Simulation summary

crystal & space group & system & method & calculated smallest valence-to-conduction band gap at the same k-point [eV] \\
\hline
monoclinic Na₂ZnHfSeS₃ & Cm, monoclinic & - & B1WC & 2.988 \\
tetragonal ScAl₂N₃ & I4̄m2, tetragonal & - & HSE06 & 3.630 \\
orthorhombic Cd₂InPN₄ & Pmn2₁, orthorhombic & on the lattice of Mg2InPN4 & DD-RSH-CAM & 2.574 \\
Ga3B4P7 & R3m & on the lattice of Ga3B4As7 & PBEsol & 0.747 \\
tetragonal ordered SrI₀.₅Br₁.₅ & P4̄m2, tetragonal & - & r²SCAN+D3(BJ) & 4.324 \\
trigonal MgZn₃SSe₃ & P3m1, trigonal & - & HSE06 & 2.738 \\
CaLaBiTe & R3m & - & r2SCAN & 1.207 \\
trigonal SrHfAs₂O₈ & P3̄m1, trigonal & - & HSE06 & 5.836 \\